Computed values

compound  symmetry  system  method  remark  result
YCr(BO3)2  R-3, rhombohedral  temperature: 300  Boltzmann equation in the hybrid HSE06  -  average phonon linewidth-to-frequency ratio at room temperature from the Boltzmann transport equation with HSE06 1.11 %; off-diagonal share of the lattice thermal conductivity at room temperature in an HSE06 BTE calculation 2.27 %
LuSi2  Cmcm  -  r2SCAN  -  principal plasma energy ratio ħω_p,mid/ħω_p,max 0.96; flat-surface solar absorptance 42 %; luminous transmittance in daylight (10 nm film) 30.7 %; −Re(ε)/Im(ε) at a wavelength of 555 nm 0.00; power reflection coefficient at 555 nm 48 %; reflectance difference between polarizations at 555 nm 7 points
Sc4RuAl3  Im-3m  -  PBEsol with the coupling to phonons  -  γ 43.15 mJ/(mol K²)
AuSnTe  Pca21, orthorhombic  -  optB86b-vdW  -  cell volume per atom 26.2 Å^3/atom
(10-12)-oriented Sc2InN surface  P63/mmc, hexagonal  -  r2SCAN  -  surface energy 1.42 J m-2
TaBe2B2  I4/mmm, tetragonal  -  r2SCAN  -  cell volume per atom 8.6 Å^3/atom
CaCrF6  R-3  -  r2SCANh  the magnetic order is undecided  largest atomic magnetic moment 1.63 Bohr magnetons; saturation magnetisation μ_0M_s 0.20 T; magnetic energy difference ΔE = E_other − EFM (lowest-energy other order) 0.0 meV per magnetic atom
Ba12Ir2Au5  Pm  -  r2SCAN  -  ΔEf -0.45 eV/atom
(11-26)-oriented BiScS3 surface  R3c, rhombohedral  -  r2SCAN  -  surface energy 0.56 J m-2
BaMnPF  P4/nmm, tetragonal  -  HSE06  -  computed minimum direct band gap 1.99 eV; mass per unit volume 4.75 g cm⁻³; energy relative to competing phases -23 meV atom⁻¹
ordered Hf0.875Zr0.125O2  P1, triclinic  -  at 1064 nm, r2SCAN carried to HSE06's gap by Miller's rule  -  d_max at 1064 nm for E(2ω) ∥ E(ω) 5.59 pm/V; orientationally averaged second-order non-linear coefficient d for a 1064 nm pump 3.10 pm/V; nonlinear optical figure of merit d²/n³ for phase matching at 1064 nm 0.61 pm²/V²
spinel CdIn2O4  Fd-3m, cubic  -  derived from AMSET without the carriers' screening of phonons (r2SCAN's bands fitted to HSE06's, with spin-orbit coupling), and from the phonons' Boltzmann equation (r2SCAN)  -  dimensionless figure of merit at 900 K, optimised over electron concentration, with the phonon thermal conductivity scaled from 300 K 0.0498